According to transition-state theory with Eckart tunneling on CCSD(T)//ωB97X-D3(BJ), the gas-phase reaction between ScBr3 and SiH3 yielding ScBr2 and SiH3Br by abstraction (remark: not checked against measurements; in ωB97M-V at 300 °C it's limited by the products' separation, so only an upper bound; overstated, as the saddle lies below the reactants; its basis overbinds saddles with such heavy atoms, so the barrier is probably too low) has a log10(k∞/cm³ molecule⁻¹ s⁻¹) at 100 °C of -18.2, a log10(k∞/cm³ molecule⁻¹ s⁻¹) at 200 °C of -16.4, a log10(k∞/cm³ molecule⁻¹ s⁻¹) at 300 °C of -15.1 and a log10(k∞/cm³ molecule⁻¹ s⁻¹) at 400 °C of -14.3.

According to transition-state theory with Eckart tunneling on ωB97M-V//ωB97X-D3(BJ), gas-phase SiH2Cl2 activation by RhCl(PF3)2 through oxidative addition to yield Rh(SiH2Cl)Cl2(PF3)2 (remark: this method missed its lab check on rates; overstated, as the saddle lies below the reactants; may be far slower at low pressure) has a log10(k∞/cm³ molecule⁻¹ s⁻¹) at 100 °C of -11.2, a log10(k∞/cm³ molecule⁻¹ s⁻¹) at 200 °C of -12.2, a log10(k∞/cm³ molecule⁻¹ s⁻¹) at 300 °C of -12.8 and a log10(k∞/cm³ molecule⁻¹ s⁻¹) at 400 °C of -13.2.

At the transition-state theory with Eckart tunneling on PW6B95-D3(BJ)//ωB97X-D3(BJ) level, the gas-phase ligand exchange RuCp2 + AlH3 → RuHCp + AlH2Cp (remark: not checked against measurements; in ωB97M-V at 300 °C it's limited by the products' separation, so only an upper bound; one step's saddle wasn't found in DFT) shows a log10(k∞/cm³ molecule⁻¹ s⁻¹) at 100 °C of -43.7, a log10(k∞/cm³ molecule⁻¹ s⁻¹) at 200 °C of -35.6, a log10(k∞/cm³ molecule⁻¹ s⁻¹) at 300 °C of -30.3 and a log10(k∞/cm³ molecule⁻¹ s⁻¹) at 400 °C of -26.6.

At the transition-state theory with Eckart tunneling on ωB97M-V//ωB97X-D3(BJ) level, the gas-phase ligand exchange MoOCl3 + Si2H6 → MoH(O)Cl2 + SiH3SiH2Cl (remark: not checked against measurements) shows a log10(k∞/cm³ molecule⁻¹ s⁻¹) at 100 °C of -22.7, a log10(k∞/cm³ molecule⁻¹ s⁻¹) at 200 °C of -21.0, a log10(k∞/cm³ molecule⁻¹ s⁻¹) at 300 °C of -19.9 and a log10(k∞/cm³ molecule⁻¹ s⁻¹) at 400 °C of -19.1.

According to transition-state theory with Eckart tunneling on ωB97M-V//ωB97X-D3(BJ), the gas-phase ligand exchange SiHCl3 + SiH2I2 → SiCl3I + SiH3I (remark: not checked against measurements) has a log10(k∞/cm³ molecule⁻¹ s⁻¹) at 100 °C of -43.1, a log10(k∞/cm³ molecule⁻¹ s⁻¹) at 200 °C of -37.1, a log10(k∞/cm³ molecule⁻¹ s⁻¹) at 300 °C of -33.2 and a log10(k∞/cm³ molecule⁻¹ s⁻¹) at 400 °C of -30.4.

At the transition-state theory with Eckart tunneling on PBE0-D3(BJ)//ωB97X-D3(BJ) level, the gas-phase reaction Mo(MeCp)(CO)(NO) + Si(NH2)4 → MoH(NHSi(NH2)3)(MeCp)(CO)(NO) (second reactant: a molecular model of an amino group; surface modeled: silicon nitride) (remark: not checked against measurements; the pair may be trapped as a complex) shows a log10(k∞/cm³ molecule⁻¹ s⁻¹) at 100 °C of -12.9, a log10(k∞/cm³ molecule⁻¹ s⁻¹) at 200 °C of -13.4, a log10(k∞/cm³ molecule⁻¹ s⁻¹) at 300 °C of -13.7 and a log10(k∞/cm³ molecule⁻¹ s⁻¹) at 400 °C of -13.9.

At the transition-state theory with Eckart tunneling on r2SCAN-D4//ωB97X-D3(BJ) level, the gas-phase silylation Pt(CH3)2(cod) + Si2H6 → Pt(SiH3)(CH3)(cod) + SiH3CH3 (cod: 1,5-cyclooctadiene) (remark: not checked against measurements) shows a log10(k∞/cm³ molecule⁻¹ s⁻¹) at 100 °C of -26.8, a log10(k∞/cm³ molecule⁻¹ s⁻¹) at 200 °C of -24.5, a log10(k∞/cm³ molecule⁻¹ s⁻¹) at 300 °C of -22.9 and a log10(k∞/cm³ molecule⁻¹ s⁻¹) at 400 °C of -21.8.

At the transition-state theory with Eckart tunneling on CCSD(T)//ωB97X-D3(BJ) (ωB97X-V for some structures) level, the insertion channel of the gas-phase SiF2 + WF6 reaction leading to W(SiF3)F5 (remark: the same calculation in ωB97M-V missed its lab check on rates; may be far slower at low pressure; its basis overbinds saddles with such heavy atoms, so the barrier is probably too low) shows a log10(k∞/cm³ molecule⁻¹ s⁻¹) at 100 °C of -22.1, a log10(k∞/cm³ molecule⁻¹ s⁻¹) at 200 °C of -20.4, a log10(k∞/cm³ molecule⁻¹ s⁻¹) at 300 °C of -19.2 and a log10(k∞/cm³ molecule⁻¹ s⁻¹) at 400 °C of -18.4.

At the transition-state theory with Eckart tunneling on ωB97M-V//ωB97X-D3(BJ) level, the gas-phase reaction SiCl3(CH2CH2CH3) + cyclo[NHSiH2NHSiH2] → SiCl2(CH2CH2CH3)(cyclo[NSiH2NHSiH2]) + HCl (second reactant: a molecular model of a silazane ring of two Si; surface modeled: silicon nitride) (remark: not checked against measurements; a structure keeps a stray imaginary mode; part of the path wasn't followed, so the barrier may be higher) shows a log10(k∞/cm³ molecule⁻¹ s⁻¹) at 100 °C of -22.7, a log10(k∞/cm³ molecule⁻¹ s⁻¹) at 200 °C of -21.3, a log10(k∞/cm³ molecule⁻¹ s⁻¹) at 300 °C of -20.4 and a log10(k∞/cm³ molecule⁻¹ s⁻¹) at 400 °C of -19.7.

At the transition-state theory with Eckart tunneling on r2SCAN-D4//ωB97X-D3(BJ) level, the gas-phase protolysis SiH2Cl2 + HN(CH3)2 → SiHCl2N(CH3)2 + H2 (remark: the same calculation in ωB97M-V missed its lab check on rates) shows a log10(k∞/cm³ molecule⁻¹ s⁻¹) at 100 °C of -28.0, a log10(k∞/cm³ molecule⁻¹ s⁻¹) at 200 °C of -25.3, a log10(k∞/cm³ molecule⁻¹ s⁻¹) at 300 °C of -23.5 and a log10(k∞/cm³ molecule⁻¹ s⁻¹) at 400 °C of -22.1.

At the transition-state theory with Eckart tunneling on r2SCAN-D4//ωB97X-D3(BJ) level, the gas-phase reaction C6H5NH2 + Si(OH)3(Si(OH)3) → SiH(OH)3 + Si(OH)3(NHC6H5) (second reactant: a molecular model of an oxygen vacancy, which is an Si-Si bond; surface modeled: silica) (remark: not checked against measurements; another path may be far faster) shows a log10(k∞/cm³ molecule⁻¹ s⁻¹) at 100 °C of -32.4, a log10(k∞/cm³ molecule⁻¹ s⁻¹) at 200 °C of -29.2, a log10(k∞/cm³ molecule⁻¹ s⁻¹) at 300 °C of -27.1 and a log10(k∞/cm³ molecule⁻¹ s⁻¹) at 400 °C of -25.6.

At the transition-state theory with Eckart tunneling on PBE0-D3(BJ)//ωB97X-D3(BJ) level, the gas-phase ligand exchange Ru(Me-amd)2(CO)2 + SiH2Cl2 → Ru(Me-amd)Cl(CO)2 + SiH2ClN(C(CH3)(NCH3))(CH3) (Me-amd: N,N'-dimethylacetamidinate) (remark: not checked against measurements; overstated, as the saddle lies below the reactants) shows a log10(k∞/cm³ molecule⁻¹ s⁻¹) at 100 °C of -19.1, a log10(k∞/cm³ molecule⁻¹ s⁻¹) at 200 °C of -18.6, a log10(k∞/cm³ molecule⁻¹ s⁻¹) at 300 °C of -18.1 and a log10(k∞/cm³ molecule⁻¹ s⁻¹) at 400 °C of -17.8.